First-principles data

DFT-r2SCAN predicts that He at an interstitial site in Na2Pd3Pt3GeSi3 (space group #65) (remark: in a cell of 24 atoms) has a binding energy of an extra helium atom to the host lattice of -0.74 eV and a relaxation volume of one He interstitial of 2.8 Å^3. r2SCAN+U predicts that Mg6NiFeO8 (space group P4/mmm) has a bulk modulus B of 174 GPa. Experiment gives BiOBr (P4/nmm) a band gap of 2.75 eV. DFT-HSE06 predicts that tetragonal bismuth(III) oxybromide has a calculated band gap of 3.0 eV. DFT-r2SCAN gives the (211) surface of MnFe3Si4 (space group Im-3m) (no spin) a surface energy σ of 2.6 J/m².